Computed values

ωB97M-V/SMD//B3LYP-D4 run on aqueous reaction in which the HO2⁻ anion oxidizes the silicon–tin bond of the SiGeSn model cluster SiF3-SnH3, 3 further explicit waters, etchant at 1 mol/L, multistep oxidation (remark: this method missed its lab check) finished: Gibbs energy of the seventh transition state relative to the separated reactants (Sn-O forms, Si-Sn breaks, O-O breaks and 3 H transfers, 25 °C) = -19.7 kJ/mol